Compound	Symmetry	System	Functional	Remark	b(⁹¹Zr) (axial hf coupling, A∥ = a + 2b) [MHz]
monoclinic ZrO2	-	Zr-site Au, charge +2, spin 1/2, about C1 symmetry, nucleus: Zr with 7 O at 2.03 to 2.28 Å, 2.17 Å from the atom with the most spin	r2SCAN on HSE06 geometries	the isotropic part lacks core polarization; in a test radical the isotropic part was over 25% off the all-electron value	-0.35
ZrHfO4	Pc, no. 7	defect pair of Hf-site La and Hf-site Al, polar orthorhombic phase, Hf and Zr in alternate (001) planes, charge -1, spin 1/2, about C1 symmetry, nucleus: Zr with 7 O at 2.06 to 2.29 Å, 3.55 Å from the atom with the most spin	DFT-HSE06	this charge is never the stable one; the isotropic part lacks core polarization	-0.44